When LaY (phase not stated) is measured, the superconducting temperature is 1.7 K. Calculations on rhombohedral LaY (space group R-3m) with isotropic Eliashberg theory in PBEsol yield a superconducting temperature by isotropic Eliashberg theory of 5.5 K.
With isotropic Eliashberg theory in PBEsol, we obtain for PbAs3 (space group R-3m) a superconducting temperature by isotropic Eliashberg theory of 0.2 K.